We ran r2SCAN meta-GGA on orthorhombic HoAsSe (space group Pnma, #62) (at 300 kelvin) (remark: metallic, and in good metals electrons carry most of the heat; the lattice part leaves out scattering by electrons, so may be too high) and found that its κ_L,a is 2.6 W m-1 K-1, its lattice thermal conductivity along [010] is 7.9 W m-1 K-1 and its lattice thermal conductivity along the c axis is 6.9 W m-1 K-1.